Computed values

Q: What does DFT-r2SCAN give for CaNiGe3 (I4mm)?
A: The heat of formation is -0.4 eV/atom.